Calculated properties

* a single Cu adatom on Cu(100) under 1.5% of biaxial compression: r2SCAN+rVV10 nearest-neighbour distance to Cu at the saddle point for the most facile hop 2.28 angstrom, perpendicular height at the transition state for the most favourable hop, referenced to the clean surface's highest atom 1.85 angstrom, QTAIM (Bader) charge at the saddle point of the lowest-barrier hop 0.01 e, absolute value of the Hirshfeld-projected spin moment on the adatom, easiest-hop TS 0.00 Bohr magnetons